DFT results

Compound, Space group, Functional, Total magnetic moment per atom [μB per atom]
SnPtEu, "Pnma, No. 62", PBE+U, 2.4